First-principles data

At the TPSS level, Cu6P5Sr2 [I4/mmm] shows a density of states within about 0.4 eV of the Fermi energy of 0.214 states/eV per atom.
According to PW91, a free-standing 2D crystal of Nb2PdS5Se has a density of states within about 0.4 eV of the Fermi energy of 0.191 states/eV per atom.
According to PBE, scheelite zirconium germanate(001) (thickness t = 13.2 Å) (remark: doubtful: it includes the strain energy of another functional's geometry) has a specific surface energy of 0.78 J m-2.
According to PBE, the (100) surface of InAl4Sb5 [Imm2] (6.7 Å film) has a mean nearest-neighbour distance of 2.708 Å, a vertical distance between the film's topmost and bottommost nuclei of 5.227 Å and a shortest nearest-neighbor distance of 2.675 Å.
According to PBEsol, CoFeP(001) [Pnma] (thickness t = 6.5 Å) has a work function φ of 4.63 eV.
According to HSE06, ordered Cd0.5Hg0.5Se0.5Te0.5 [R3m] has a calculated E_gap of 0.18 eV.
At the BLYP level, neutral v_O (site 4 of 5) in ordered KTa0.5Nb0.5O3 [Pm] (pure-element reservoirs, 30-atom supercell) (remark: doubtful: it includes the strain energy of another functional's geometry) shows a defect formation enthalpy ΔH_f of 5.33 eV.
At the r2SCAN level, AsBiO6Rb2 [Fm-3m] shows an E_form of -1.22 eV/atom.
According to PBEsol, InO3Sc [R3c] has a calculated smallest direct gap of 2.885 eV.
At the HSE06@PBE level, In3AlO6 [R3] shows a calculated width of the largest electronic gap close to E_F of 3.526 eV and a calculated E_gap (HOMO-LUMO) of 3.526 eV.
At the r²SCAN+D4 level, a free-standing 2D crystal of alpha-magnesium chloride (4 ML) shows an ionization potential of 8.44 eV.
According to LDA, Bi substituting for Ca in rock-salt CaSe [Fm-3m] (1 in 16) (remark: doubtful) has an energy of substitution of 5.24 eV.
According to vdW-DF-cx, sulfur [C2] (remark: doubtful: it relaxed to a cell whose proportions differ from the given one's by over 8%) has a bulk modulus of 26 GPa. As measured, S (amorphous, glassy) has a bulk modulus of 7.9 GPa (273 K).
At the LDA level, HfZrC2 [R-3m] (remark: doubtful: it includes the strain energy of another functional's geometry) shows an E_form of -1.03 eV/atom.
At the PW91 level, CoGePtSi(100) [Pmn2_1] (thickness t = 7.0 Å) shows a work function φ of 4.61 eV.
At the HSEsol level, GaSeTeTl [R3m] shows a calculated E_gap of 0.42 eV.